Simulation summary

O4RuSr (#88) | Boltzmann equation in r²SCAN (remark: without scattering by spins) | ratio of the lattice thermal conductivity in r2SCAN at 300 K in the best direction to that in the worst 1.15 | lattice thermal conductivity in r2SCAN at 300 K in the worst direction 1.64 W/(m K) | mean lattice thermal conductivity at 300 K by the Boltzmann equation in r2SCAN 1.81 W/(m K)
Al2Ca6O (#12) | Boltzmann equation in r²SCAN (remark: without scattering by electrons or spins; metallic, and in good metals electrons carry most of the heat; the lattice part leaves out scattering by electrons, so may be too high) | ratio of the lattice thermal conductivity in r2SCAN at 300 K in the best direction to that in the worst 1.38 | lattice thermal conductivity in r2SCAN at 300 K in the worst direction 1.52 W/(m K) | mean lattice thermal conductivity at 300 K by the Boltzmann equation in r2SCAN 1.73 W/(m K)
FeK3O3 (#12) | Boltzmann equation in r²SCAN (remark: without scattering by spins) | ratio of the lattice thermal conductivity in r2SCAN at 300 K in the best direction to that in the worst 1.57 | lattice thermal conductivity in r2SCAN at 300 K in the worst direction 1.10 W/(m K) | mean lattice thermal conductivity at 300 K by the Boltzmann equation in r2SCAN 1.36 W/(m K)
FeNa3O3 (#14) | Boltzmann equation in r²SCAN (remark: without scattering by spins) | ratio of the lattice thermal conductivity in r2SCAN at 300 K in the best direction to that in the worst 1.59 | lattice thermal conductivity in r2SCAN at 300 K in the worst direction 2.32 W/(m K) | mean lattice thermal conductivity at 300 K by the Boltzmann equation in r2SCAN 2.94 W/(m K)
Ir2O6Y (#162) | Boltzmann equation in r²SCAN (remark: without scattering by spins) | ratio of the lattice thermal conductivity in r2SCAN at 300 K in the best direction to that in the worst 1.59 | lattice thermal conductivity in r2SCAN at 300 K in the worst direction 7.09 W/(m K) | mean lattice thermal conductivity at 300 K by the Boltzmann equation in r2SCAN 9.89 W/(m K)
Gd3ZnAlS7 (P63) | Boltzmann equation in r²SCAN (remark: without scattering by spins) | ratio of the lattice thermal conductivity in r2SCAN at 300 K in the best direction to that in the worst 1.78 | lattice thermal conductivity in r2SCAN at 300 K in the worst direction 1.16 W/(m K) | mean lattice thermal conductivity at 300 K by the Boltzmann equation in r2SCAN 1.46 W/(m K)